First-principles data

According to r²SCAN+rVV10, Li3La2PuSe6 [C2/m] has a volume of 25.1 Å³ per atom.

According to r2SCAN, rhombohedral La$_{2}$ScAl$_{3}$ [R$\bar{3}$m] has a volume of 24.4 Å³ per atom.

At the r2SCAN level, monoclinic Eu$_{3}$Po(SO$_{4}$)$_{4}$ [Pm] shows a volume of 14.7 Å³ per atom.

At the r2SCAN level, hexagonal Cu$_{6}$AlSn [P$\bar{6}$m2] shows a volume of 13.1 Å³ per atom.